Simulation summary

CrMoSe2S2 (P-6m2, No. 187), 300 K by r2SCAN+rVV10 => median mean free path (MFP) of heat-conducting phonons 120 nm, median phonon group velocity (heat-carrying modes) 3.2 km/s, κ-weighted median phonon relaxation time 31 ps
stannite-type Cu2FeGeSe4, 300 K by DFT-r2SCAN => median mean free path (MFP) of heat-conducting phonons 140 nm, median phonon group velocity (heat-carrying modes) 2.3 km/s, κ-weighted median phonon relaxation time 64 ps
InMoO4 (C2/c, No. 15), 600 K by r2SCAN+U => median mean free path (MFP) of heat-conducting phonons 6.0 nm, median phonon group velocity (heat-carrying modes) 2.9 km/s, κ-weighted median phonon relaxation time 2.0 ps
CuGaSe2 (copper gallium diselenide) (P3m1, No. 156), 300 K by DFT-r2SCAN => median mean free path (MFP) of heat-conducting phonons 75 nm, median phonon group velocity (heat-carrying modes) 2.0 km/s, κ-weighted median phonon relaxation time 34 ps
Ba2VS3F2 (Pnma, No. 62), 600 K by DFT-r2SCAN => median mean free path (MFP) of heat-conducting phonons 17 nm, median phonon group velocity (heat-carrying modes) 2.1 km/s, κ-weighted median phonon relaxation time 6.0 ps
YIn(AsO4)2 (I-4m2, No. 119), 300 K by DFT-r2SCAN => median mean free path (MFP) of heat-conducting phonons 22 nm, median phonon group velocity (heat-carrying modes) 3.2 km/s, κ-weighted median phonon relaxation time 7.0 ps
LaTeF (P63/mmc), at 300 K by DFT-r2SCAN => median mean free path (MFP) of heat-conducting phonons 20 nm, median phonon group velocity (heat-carrying modes) 2.0 km/s, κ-weighted median phonon relaxation time 11 ps
Mg4Te3Se (R3m, No. 160), 300 K by r2SCAN+rVV10 => median mean free path (MFP) of heat-conducting phonons 83 nm, median phonon group velocity (heat-carrying modes) 2.0 km/s, κ-weighted median phonon relaxation time 40 ps
Ag2CdSiSe2S2 (Fmm2, No. 42), 300 K by DFT-r2SCAN => median mean free path (MFP) of heat-conducting phonons 9.6 nm, median phonon group velocity (heat-carrying modes) 1.3 km/s, κ-weighted median phonon relaxation time 6.0 ps
LiCaGaN2 (P21/c, No. 14), 600 K by DFT-r2SCAN => median mean free path (MFP) of heat-conducting phonons 24 nm, median phonon group velocity (heat-carrying modes) 4.3 km/s, κ-weighted median phonon relaxation time 5.0 ps
Ge2SiAs3 (C2/m, No. 12), 600 K by r2SCAN+rVV10 => median mean free path (MFP) of heat-conducting phonons 55 nm, median phonon group velocity (heat-carrying modes) 2.2 km/s, κ-weighted median phonon relaxation time 22 ps
DyP5 (P21/m, No. 11), 600 K by DFT-r2SCAN => median mean free path (MFP) of heat-conducting phonons 37 nm, median phonon group velocity (heat-carrying modes) 2.9 km/s, κ-weighted median phonon relaxation time 11 ps
Y3MnInS7 (P63, No. 173), 300 K by DFT-r2SCAN => median mean free path (MFP) of heat-conducting phonons 24 nm, median phonon group velocity (heat-carrying modes) 2.5 km/s, κ-weighted median phonon relaxation time 8.2 ps
A15 tungsten, 600 K by DFT-r2SCAN => median mean free path (MFP) of heat-conducting phonons 56 nm, median phonon group velocity (heat-carrying modes) 2.3 km/s, κ-weighted median phonon relaxation time 24 ps
Ba2Sr2As2O (I4/mmm, No. 139), 300 K by r2SCAN+rVV10 => median mean free path (MFP) of heat-conducting phonons 28 nm, median phonon group velocity (heat-carrying modes) 2.2 km/s, κ-weighted median phonon relaxation time 10 ps
RhSnSbO6 (P42nm, No. 102), 300 K by DFT-r2SCAN => median mean free path (MFP) of heat-conducting phonons 97 nm, median phonon group velocity (heat-carrying modes) 3.7 km/s, κ-weighted median phonon relaxation time 23 ps